Calculated properties

amorphous InGaZnO4 (a-InGaZnO4), O atom (of a hydroxyl; neighbours Ga at 1.97 Å (which has 5 O), Ga at 2.09 Å (5 O), Zn at 2.35 Å (5 O); H at 0.971 Å; 0.97 Å from the defect) at interstitial H (charge -1; as a hydroxyl; nearest metals Ga at 2.5 Å, Ga at 2.5 Å, Ga at 2.8 Å, Ga at 2.9 Å and In at 3.0 Å) / r²SCAN ΔSCF (remark: a learned potential made the glass; metals trap two of the electrons, and in HSE06 such forms are almost never as stable as charge +1; includes a lasting rearrangement of the glass; without the cell's charged background, about 0.2 eV higher per unit of positive charge) / O 1s core-level shift (CLS) from the mean O binding energy in the pristine film 1.19 eV